Computed values

- AlH(CH3)2Br* on Al-terminated Al3Ta(110): RPBE//rev-vdW-DF2 (remark: the same calculation in rev-vdW-DF2 missed its lab check) formation energy (against Al(s), HBr(g), CH4(g) and H2(g)) -0.54 eV
- an extra Ga atom in amorphous SiBCN with 8% H, charge +3, mean over cells' lowest sites: DFT (r2SCAN) (remark: the glass is a bond-switching model; the guest binds to a flaw of the glass in some cells) Bader charge of Ga 1.29 e, net spin moment 0 μB
- wurtzite ZnO, interstitial B diffusion, path: the lowest for long-range travel within one plane, charge +3: DFT (r2SCAN) (remark: not checked against measurements) lowest principal value of the saddle's elastic dipole less the ground state's orientation average (positive if it expands the crystal) -6.2 eV, middle principal value of the saddle's elastic dipole less the ground state's orientation average (positive if it expands the crystal) -4.5 eV, highest principal value of the saddle's elastic dipole less the ground state's orientation average (positive if it expands the crystal) 0.6 eV
- an isolated pair of neutral Br and Ru atoms, lowest electronic state found, positive if the Ru end is positive: scalar-relativistic r²SCAN dipole moment (1.3 Å apart) -0.22 D, dipole moment (1.4 Å apart) 0.08 D, dipole moment (1.5 Å apart) 0.90 D, dipole moment (1.6 Å apart) 1.10 D, dipole moment (1.8 Å apart) 1.62 D, dipole moment (2 Å apart) 2.40 D
- Si3N4 capped with SiO2, Si atom (bonded to 3 O at 1.62 to 1.67 Å and 1 Si at 2.35 Å; 1.4 Å from the defect's centre; 3.1 Å into the amorphous SiO2 from the interface) at an O vacancy (charge 0; 4.0 Å into the amorphous SiO2 from the interface) in a stack: HSE06 ΔSCF (remark: atoms' shifts narrowly missed their lab check; one small model of the interface; the frozen core made Si's shifts 12% too large in test molecules; includes this model's interface dipole) core-level Si 2p binding-energy shift (relative to the mean line inside the amorphous Si3N4 without the defect) 0.80 eV
- the aqueous cleavage of the Si-H bond of SiH2(SiH3)-H (a cluster model of silicon) by water, 3 further explicit waters, in pure water, direct path with no adduct: r²SCAN-D4/SMD//B3LYP-D4 (remark: this method missed its lab check; the change with temperature is unreliable) log10 of the Eyring rate per bond in s⁻¹ (80 °C, in pure water) -5.0, log10 of the Eyring rate per bond in s⁻¹ (160 °C, in pure water) -3.3
- amorphous In-Ga-Zn oxide (In:Ga:Zn = 10:1:1), O atom (bonded to 3 In; 3.57 Å from the defect) at interstitial H (charge -1; as a hydroxyl; nearest metals In at 2.4 Å, In at 2.5 Å, In at 2.6 Å, In at 2.9 Å and In at 3.1 Å): DFT (r2SCAN) (remark: such values missed their lab check; a learned potential made the glass; it may ionize in a larger cell; metals trap two of the electrons, and in HSE06 such forms are almost never as stable as charge +1) quadrupole coupling C_Q of ¹⁷O 5.13 MHz, field-gradient asymmetry η 0.26
- In2O3 in the amorphous phase, In atom (neighbours O at 2.08, 2.17, 2.24, 2.30 and 2.62 Å; H at 1.81 Å; nearest metal In at 3.21 Å; 1.81 Å from the defect) at an O vacancy holding one H (charge +1; as H on metal; the missing O was bonded to 4 In; nearest metals In at 2.0 Å, In at 2.5 Å, In at 2.6 Å, In at 3.0 Å and In at 3.7 Å): HSE06 ΔSCF on r²SCAN geometries (remark: not checked against measurements; a learned potential made the glass; without the cell's charged background, about 0.2 eV higher per unit of positive charge) core-level In 3d binding-energy shift (relative to its element's mean in the defect-free film) 0.41 eV